Simulation summary

Calculations on Na incorporated on the Ga sublattice in beta-gallium(III) oxide [C2/m] (Ga site with CN = 6, q = -2, Cs defect geometry) with PBEsol at r2SCAN's lattice yield a shortest Na–O bond length at the defect (80-site supercell, single k-point) of 2.108 angstrom.